Computed values

Formula  Case  Method  Remark  Result
substitutional In at a site 4.1 Å below the Cu(111) surface  -  BEEF-vdW on rescaled rev-vdW-DF2 geometries  the same calculation in rev-vdW-DF2 missed its lab check on pure metals  substitution energy (In taken from gaseous InH3 minus 3/2 H2, Cu returned to solid Cu) -1.60 eV
cubic AlAs  boron-for-arsenic substitution (B_As), charge -2  r²SCAN  -  displacement of B from the lattice site 0.00 Å